Calculated properties

amorphous InGaZnO4, Ga atom (bonded to 4 O at 1.83 to 1.86 Å) (the higher in coupling of 2 such), defect-free, quenched sample 8
functional: DFT (r2SCAN)
remark: such values missed their lab check; a learned potential made the glass
C_Q(⁷¹Ga): 14.7 MHz
EFG asymmetry parameter η: 0.20